Compound	Symmetry	Theory	Result
hexagonal Tb3FeGaS7	#173	r²SCAN and HSE06	maximum longitudinal piezoelectric coefficient e33* 1.04 C/m²; highest longitudinal piezoelectric charge constant d 13.5 pC/N; maximum shear piezoelectric coefficient d 14.5 pC/N; magnitude of the hydrostatic piezoelectric strain constant 4.8 pC/N; largest longitudinal piezoelectric voltage constant 86.0 mV m/N; max. coupling kt² 6.6 %
Ge3(PO4)F3	P1	r²SCAN	maximum longitudinal piezoelectric coefficient e33* 0.67 C/m²; largest longitudinal piezoelectric voltage constant 401 mV m/N; max. coupling kt² 14.9 %; maximum thickness-shear electromechanical coupling coefficient k² 22.5 %; largest effective transverse piezoelectric coefficient of a clamped film 0.60 C/m²; largest energy harvesting figure of merit e31,f²/ε 3.6 GPa
tetragonal La2Cu2O2SeS	#99	r²SCAN	maximum longitudinal piezoelectric coefficient e33* 0.19 C/m²; highest longitudinal piezoelectric charge constant d 2.0 pC/N; maximum shear piezoelectric coefficient d 4.3 pC/N; magnitude of the hydrostatic piezoelectric strain constant 1.6 pC/N; largest longitudinal piezoelectric voltage constant 11.4 mV m/N; max. coupling kt² 0.2 %
tetragonal ordered Mg0.2Cd0.8O	#82	r²SCAN	maximum longitudinal piezoelectric coefficient e33* 1.02 C/m²; highest longitudinal piezoelectric charge constant d 14.0 pC/N; maximum shear piezoelectric coefficient d 24.6 pC/N; magnitude of the hydrostatic piezoelectric strain constant 0.0 pC/N; largest longitudinal piezoelectric voltage constant 128 mV m/N; max. coupling kt² 6.9 %
hexagonal LaSeF (lanthanum fluoride selenide)	#187	r²SCAN	maximum longitudinal piezoelectric coefficient e33* 0.83 C/m²; highest longitudinal piezoelectric charge constant d 10.4 pC/N; maximum shear piezoelectric coefficient d 20.8 pC/N; magnitude of the hydrostatic piezoelectric strain constant 0.0 pC/N; largest longitudinal piezoelectric voltage constant 68.4 mV m/N; max. coupling kt² 2.9 %
ZnGe(SO4)3	R3c	r²SCAN	maximum longitudinal piezoelectric coefficient e33* 0.19 C/m²; highest longitudinal piezoelectric charge constant d 3.3 pC/N; maximum shear piezoelectric coefficient d 6.3 pC/N; magnitude of the hydrostatic piezoelectric strain constant 0.0 pC/N; largest longitudinal piezoelectric voltage constant 53.8 mV m/N; max. coupling kt² 0.6 %
tetragonal Ga2S3 (gallium sesquisulfide)	#109	r²SCAN+rVV10 and r²SCAN	maximum longitudinal piezoelectric coefficient e33* 0.12 C/m²; highest longitudinal piezoelectric charge constant d 1.8 pC/N; maximum shear piezoelectric coefficient d 3.8 pC/N; magnitude of the hydrostatic piezoelectric strain constant 1.5 pC/N; largest longitudinal piezoelectric voltage constant 27.9 mV m/N; max. coupling kt² 0.3 %
rhombohedral BeS (beryllium sulphide)	#160	r²SCAN	maximum longitudinal piezoelectric coefficient e33* 0.28 C/m²; highest longitudinal piezoelectric charge constant d 1.6 pC/N; maximum shear piezoelectric coefficient d 2.6 pC/N; magnitude of the hydrostatic piezoelectric strain constant 0.0 pC/N; largest longitudinal piezoelectric voltage constant 24.6 mV m/N; max. coupling kt² 0.6 %
monoclinic BaCuFeF7	#9	r²SCAN+U and HSE06	maximum longitudinal piezoelectric coefficient e33* 0.31 C/m²; highest longitudinal piezoelectric charge constant d 7.9 pC/N; maximum shear piezoelectric coefficient d 9.9 pC/N; magnitude of the hydrostatic piezoelectric strain constant 2.8 pC/N; largest longitudinal piezoelectric voltage constant 84.1 mV m/N; max. coupling kt² 1.2 %
rhombohedral AlCr2VO6	#146	r²SCAN+U and HSE06	maximum longitudinal piezoelectric coefficient e33* 0.32 C/m²; highest longitudinal piezoelectric charge constant d 1.1 pC/N; maximum shear piezoelectric coefficient d 2.2 pC/N; magnitude of the hydrostatic piezoelectric strain constant 1.5 pC/N; largest longitudinal piezoelectric voltage constant 10.6 mV m/N; max. coupling kt² 0.2 %
monoclinic LaGaSe2	#6	r²SCAN+rVV10 and r²SCAN	maximum longitudinal piezoelectric coefficient e33* 0.55 C/m²; highest longitudinal piezoelectric charge constant d 7.9 pC/N; maximum shear piezoelectric coefficient d 15.3 pC/N; magnitude of the hydrostatic piezoelectric strain constant 0.2 pC/N; largest longitudinal piezoelectric voltage constant 46.8 mV m/N; max. coupling kt² 1.2 %
Cu2InAlS4	I-4	r²SCAN	maximum longitudinal piezoelectric coefficient e33* 0.26 C/m²; highest longitudinal piezoelectric charge constant d 3.0 pC/N; maximum shear piezoelectric coefficient d 6.0 pC/N; magnitude of the hydrostatic piezoelectric strain constant 0.0 pC/N; largest longitudinal piezoelectric voltage constant 36.2 mV m/N; max. coupling kt² 0.6 %